Crystal  Symmetry  Case  Theory  Remark  Result
single Pd adatom on clean TiC(100)  -  -  r²SCAN+rVV10  this method missed its lab check on metal adatoms  E_ad, free-atom reference (negative for exothermic adsorption) -3.519 eV
ligand exchange reaction [Cd(C₃H₄N₂)(H₂O)₅]²⁺ + C₃H₄N₂ → [Cd(C₃H₄N₂)₂(H₂O)₄]²⁺ + H₂O in water  -  ligand, in any protonation state: imidazole  ωB97M-V/C-PCM//B3LYP-D4 with no outer waters  the same calculation in ωB97M-V/SMD missed its lab check  log10 K_assoc at T = 25 °C 5.3
gallium monophosphide (GaP)  -  complex of a tellurium substitutional on phosphorus and hydrogen in an interstitial position (Te(P)–Hᵢ), charge +1, spin 1/2, about Cs symmetry, nucleus: P with 4 Ga at 2.36 to 2.37 Å, 2.36 Å from the atom with the most spin, mean of 2 alike  HSE06 hybrid DFT  this charge is never the stable one  atomic spin population (Voronoi partitioning) 0.038 electrons; s-projected spin magnetization within the atom's PAW sphere 0.003 electrons; PAW-sphere p spin population of the atom 0.015 electrons; atomic d spin population ρ_d (PAW sphere) 0.002 electrons
W self-diffusion along the coincidence interface of W(110) with Al-terminated α-Al2O3(0001)  -  surface cell ratio 11:4, misorientation 7.1°, ε1 = 3% and ε2 = -3.4% in Al₂O₃  DFT (PBEsol)  the same calculation in r2SCAN missed its lab check; an idealized interface; the cell's two interfaces act on each other across the thin layer  W vacancy formation energy 1.44 eV
hydroxylated bixbyite In₂O₃(111) substrate with 3.4 × 10¹⁴ bridging OH groups/cm²  -  In atom (in C2H6InO3; bonded to 2 C, and to 2 O of the surface) of the adsorbed product of the step O-InMe2* + O3 → O-InMe(CH2-OOOH)* (earlier: InMe3 binds at O-H and loses Me as CH4), 0.56 nm⁻² coverage  PBEsol ΔSCF on r²SCAN+rVV10 geometries  not checked against measurements; the product may have lower forms  indium 3d5/2 core-electron binding energy relative to that of In bonded to 3 C in an isolated In(CH₃)₃ molecule -1.33 eV
4H-SiC  P63mc  S on C's site next to Si on C's site, 4H polytype, charge +2, C1 symmetry, local vibrational mode: the 3rd highest of 3, mainly a stretch of Si-Si, in a phonon gap  r2SCAN meta-GGA  its lab check passed, but had no case like this  harm. freq. 652 cm⁻¹; harmonic wavenumber for ²⁸Si → ³⁰Si isotopic substitution at the Si atom of the defect 645 cm⁻¹; harmonic vibrational wavenumber of the ³⁰Si-substituted defect (³⁰Si for ²⁸Si at one Si atom 2.15 Å from the defect's Si) 646 cm⁻¹
the reaction Hf(cyclo[C(CH2)CHCHCHCH])* → Hf* + cyclo[C(CH2)CHCHCHCH]* on Hf/N-terminated HfN(100)  -  -  harmonic transition-state theory on RPBE//rev-vdW-DF2  DFT didn't follow the whole path  log10 of the forward rate constant in s⁻¹ at 200 °C -9.2; log10 of the forward rate constant in s⁻¹ at 300 °C -5.4; log10 of the forward rate constant in s⁻¹ at 400 °C -2.6; log10 of the reverse rate constant in s⁻¹ at 300 °C, per site at unit coverages 7.8
HfSiO4  I41/amd  F on O's site next to Ti on Hf's site, charge -1, Cs symmetry  HSE06 at r²SCAN's lattice  -  F–Si bond length at the defect 1.639 Å